DFT results

When MnPt3 [Pm-3m] (with the lattice vectors of MnCo3) is calculated with PBE (remark: doubtful), the average Fermi velocity is 4.352 10⁵ m/s. We ran PW91 on L12 Pd3Au (remark: doubtful) and found that its average Fermi velocity is 2.464 10⁵ m/s. We ran SCAN on BiIn [P4/mmm] (remark: doubtful) and found that its average Fermi velocity is 10.21 10⁵ m/s. We ran LAK on ordered Ti0.5Zr0.5N [P-6m2] (remark: doubtful) and found that its average Fermi velocity is 4.013 10⁵ m/s. When hexagonal close-packed Ir ((0001)-plane biaxial strain: +1%) is calculated with r2SCAN (remark: doubtful), the average Fermi velocity is 5.123 10⁵ m/s and the E(ε) − E(0) is 5.418 meV/atom. We ran PW91 on LiCu2 [I4/mmm] (remark: doubtful) and found that its average Fermi velocity is 8.074 10⁵ m/s. We ran rVV10 on TaVP2 [Imm2] and found that its average Fermi velocity is 2.538 10⁵ m/s. We ran PBEsol on B2 CoAl [Pm-3m] (P = 10 GPa) (remark: doubtful) and found that its average Fermi velocity is 3.106 10⁵ m/s.